According to PET-MAD-S 1.6 (machine-learned potential), NiBaPF (P4/nmm, #129) (+1.6% equibiaxial strain in (001), other strain components zero) has an energy relative to the unstrained structure of 4.543 meV atom⁻¹ and a direction-averaged in-plane stress σ_ip (positive for tension) of 2.338 GPa.
At the PBE0 level, mercuric telluride (P42/mnm, #136) (+1.5% equibiaxial strain in (001), other strain components zero) shows an energy relative to the unstrained structure of 3.949 meV atom⁻¹ and a direction-averaged in-plane stress σ_ip (positive for tension) of 1.107 GPa.
At the DFT (PBEsol) level, calcium nitride (P-3m1, #164) ((10-10)-plane biaxial strain: -1.2%) shows an energy relative to the unstrained structure of 0.700 meV atom⁻¹ and a direction-averaged in-plane stress σ_ip (positive for tension) of -0.538 GPa.
At the DFT (r2SCAN) level, AlSc2N3 (Immm, #71) (-1.5% [001] uniaxial strain, lateral dimensions fixed) shows an energy relative to the unstrained structure of 3.908 meV atom⁻¹ and a uniaxial stress σ (positive in tension) of -7.645 GPa.
At the PET-OMAD-S (machine-learned potential) level, SnSi2Ge3 (Cm, #8) ((001)-plane biaxial strain: -1%) shows an energy relative to the unstrained structure of 1.655 meV atom⁻¹ and a direction-averaged in-plane stress σ_ip (positive for tension) of -1.157 GPa.
According to DFT (PBEsol), HgK2SiSe4 (I-42m, #121) (uniaxial strain ∥ [001]: -1.2%) has an energy relative to the unstrained structure of 0.818 meV atom⁻¹ and a uniaxial stress σ (positive in tension) of -0.818 GPa.
At the vdW-DF-cx level, 3R-molybdenum diselenide (+2.4% equibiaxial strain in (0001), other strain components zero) shows an energy relative to the unstrained structure of 16.13 meV atom⁻¹ and a direction-averaged in-plane stress σ_ip (positive for tension) of 4.976 GPa.
According to DFT (r2SCAN), ordered GaP0.5As0.5 (P3m1, #156) (+1.12% shear deformation between [11-20] and [1-100]) has an energy relative to the unstrained structure of 0.446 meV atom⁻¹ and a tangential stress of 0.594 GPa.
At the PET-MAD-S 1.6 (machine-learned potential) level, NbSbP2O10 (P4mm, #99) ((001)-plane biaxial strain: -0.8%) shows an energy relative to the unstrained structure of 1.840 meV atom⁻¹ and a direction-averaged in-plane stress σ_ip (positive for tension) of -3.134 GPa.
At the GFN1-xTB (tight binding) level, B2PAs (I-42d, #122) (-4.5% [110] uniaxial strain, lateral dimensions fixed) shows an energy relative to the unstrained structure of 30.32 meV atom⁻¹ and a uniaxial stress σ (positive in tension) of -18.17 GPa.
According to optB88-vdW, magnesium metastannate (P21/m, #11) (uniaxial strain ∥ [010]: -2.4%) has an energy relative to the unstrained structure of 4.990 meV atom⁻¹ and a uniaxial stress σ (positive in tension) of -4.866 GPa.
At the r2SCAN+D4 level, Si2CN4 (Aea2, #41) (+1% equibiaxial strain in (001), other strain components zero) shows an energy relative to the unstrained structure of 3.526 meV atom⁻¹ and a direction-averaged in-plane stress σ_ip (positive for tension) of 4.356 GPa.
According to Stillinger-Weber (force field), ordered Cd0.5Hg0.5S0.5Te0.5 (Cm, #8) (+3.6% shear deformation between [010] and [001]) has an energy relative to the unstrained structure of 2.771 meV atom⁻¹ and a tangential stress of 0.849 GPa.
At the PET-OMAD-S (machine-learned potential) level, ordered Ga0.6Al0.4P0.4Sb0.6 (R3m, #160) (+1% equibiaxial strain in (0001), other strain components zero) shows an energy relative to the unstrained structure of 2.232 meV atom⁻¹ and a direction-averaged in-plane stress σ_ip (positive for tension) of 1.399 GPa.
According to DFT (r2SCAN), MoZn3O6 (R3, #146) ((0001)-plane biaxial strain: -1%) has an energy relative to the unstrained structure of 1.982 meV atom⁻¹ and a direction-averaged in-plane stress σ_ip (positive for tension) of -2.995 GPa.
According to DFT (r2SCAN), rocksaline MoMgN2 (uniaxial strain ∥ [0001]: -2%) has an energy relative to the unstrained structure of 6.782 meV atom⁻¹ and a uniaxial stress σ (positive in tension) of -11.03 GPa.
According to DFT (PBEsol), VAgF6 (C2/m, #12) (+2% [010] uniaxial strain, lateral dimensions fixed) has an energy relative to the unstrained structure of 0.501 meV atom⁻¹ and a uniaxial stress σ (positive in tension) of 0.505 GPa.
According to LAK, ordered Mg0.75Zn0.25O (P-6m2, #187) (+1.5% equibiaxial strain in (0001), other strain components zero) has an energy relative to the unstrained structure of 4.698 meV atom⁻¹ and a direction-averaged in-plane stress σ_ip (positive for tension) of 4.586 GPa.
At the DFT (LDA) level, wurtzite ZnTe (P63mc) (-0.75% uniaxial strain along [11-20]) shows an energy relative to the unstrained structure of 0.379 meV atom⁻¹ and a uniaxial stress σ (positive in tension) of -0.554 GPa.
At the DFT (PBEsol) level, Hg4SSeTe2 (I-42m) (+1.2% uniaxial strain along [110]) shows an energy relative to the unstrained structure of 0.556 meV atom⁻¹ and a uniaxial stress σ (positive in tension) of 0.492 GPa.
At the r2SCAN+SOC level, NbTaBaO6 (Cm, #8) (uniaxial strain ∥ [001]: +0.75%) shows an energy relative to the unstrained structure of 0.340 meV atom⁻¹ and a uniaxial stress σ (positive in tension) of 0.914 GPa.
According to PET-OMAD-S (machine-learned potential), NbZnF6 (P312, #149) ((0001)-plane biaxial strain: +0.8%) has an energy relative to the unstrained structure of 0.282 meV atom⁻¹ and a direction-averaged in-plane stress σ_ip (positive for tension) of 0.442 GPa.
At the DFT (PBEsol) level, ScAg3As2O8 (C2/m) (+2% uniaxial strain along [010]) shows an energy relative to the unstrained structure of 1.833 meV atom⁻¹ and a uniaxial stress σ (positive in tension) of 2.236 GPa.
According to DFT (PBEsol), ZnNa2KH5 (Immm, #71) (-1.5% equibiaxial strain in (001), other strain components zero) has an energy relative to the unstrained structure of 1.449 meV atom⁻¹ and a direction-averaged in-plane stress σ_ip (positive for tension) of -1.259 GPa.